r2SCAN predicts that ordered Sb₂Al₀.₅Ga₀.₅N₃ [Cm] (remark: doubtful) has a hole mass (harmonic mean over directions) of 1.784 m_e. MS2 predicts that ordered In₀.₂₅Ga₀.₇₅P [R3m] ((0001) in-plane biaxial strain of -3%) has a hole mass (harmonic mean over directions) of 0.309 m_e. PBE+D3(BJ) gives WMo3S8 [Imm2] (-1.5% uniaxial strain along [100]) a hole mass (harmonic mean over directions) of 0.712 m_e, an energy relative to the unstrained cell of 2.987 meV/atom and a uniaxial stress, positive in tension of -3.572 GPa. PBE gives Sn₂PbZrO₆ [Fm3̄m] a hole mass (harmonic mean over directions) of 0.474 m_e. PBEsol predicts that Pd₃Nb₂Se₈ [Pbam] (+2% biaxial strain in (001), no Poisson relaxation) (remark: doubtful) has a hole mass (harmonic mean over directions) of 1.075 m_e. r2SCAN gives InAl2N3 [Immm] (remark: doubtful) a hole mass (harmonic mean over directions) of 0.714 m_e. WC predicts that YSc3In2N6 [Cm] (-1.5% uniaxial strain along [100]) has a hole mass (harmonic mean over directions) of 0.500 m_e. PBE predicts that BNbO₄ [Cmmm] has a hole mass (harmonic mean over directions) of 0.539 m_e. PBEsol gives ordered ZnS₀.₆Se₀.₂Te₀.₂ [C222] a hole mass (harmonic mean over directions) of 0.350 m_e and an energy relative to the Imm2 order of -1.661 meV/atom. PBEsol+D3 gives ordered GaTe₀.₁₂₅Se₀.₈₇₅ [P3m1] (-2.4% biaxial strain in (0001), no Poisson relaxation) a hole mass (harmonic mean over directions) of 0.257 m_e. PBEsol+U predicts that ordered Hf₀.₂₅Zr₀.₅Ti₀.₂₅O₂ [P2] (shear strain of +2.25% between the [010] and [001] directions) (remark: doubtful) has a hole mass (harmonic mean over directions) of 2.901 m_e. PBEsol predicts that clinocervantite (antimony dioxide) has a hole mass (harmonic mean over directions) of 1.264 m_e. PBEsol predicts that Cu₃In₂AlO₆ [C2/m] ((001) in-plane biaxial strain of +2%) (remark: doubtful) has a hole mass (harmonic mean over directions) of 2.967 m_e. LDA predicts that polar orthorhombic zirconium(IV) oxide (+1% biaxial strain in (001), no Poisson relaxation) has a hole mass (harmonic mean over directions) of 1.905 m_e. rev-vdW-DF2 gives Ge₂NBr [Pmn2₁] (in the unit cell of Ge₂NCl) (remark: doubtful) a hole mass (harmonic mean over directions) of 0.666 m_e. LDA predicts that Sc3InN4 [Cmmm] (+1% uniaxial strain along [001]) has a hole mass (harmonic mean over directions) of 0.398 m_e. LDA gives BaSnZr₂O₆ [Pmm2] ((010) in-plane biaxial strain of -3.6%) (remark: doubtful) a hole mass (harmonic mean over directions) of 1.230 m_e. MS2 gives ScY₂AlO₆ [R3] (remark: doubtful) a hole mass (harmonic mean over directions) of 1.868 m_e. AM05 gives InAuS₃ [Cc] ((001) in-plane biaxial strain of +1.5%) (remark: doubtful) a hole mass (harmonic mean over directions) of 1.326 m_e. mBJ gives InGa2AlO6 [R3] (+1% biaxial strain in the (0001) plane) (remark: doubtful) a hole mass (harmonic mean over directions) of 2.063 m_e. RPBE predicts that SnTiSi₂O₈ [Pmmm] has a hole mass (harmonic mean over directions) of 1.935 m_e. revPBE predicts that Pb3SnTi2O9 [Cmmm] (remark: doubtful) has a hole mass (harmonic mean over directions) of 0.555 m_e. PBEsol gives KScTi2O6 [Amm2] a hole mass (harmonic mean over directions) of 1.622 m_e. GFN1-xTB (tight binding) gives MoSSe [P6̄m2] ((0001) in-plane biaxial strain of +2.4%) (remark: doubtful: it relaxed to a cell whose proportions differ from the given one's by over 8%) a hole mass (harmonic mean over directions) of 1.410 m_e, an energy relative to the unstrained cell of 11.16 meV/atom and a mean in-plane stress, positive in tension of 3.773 GPa.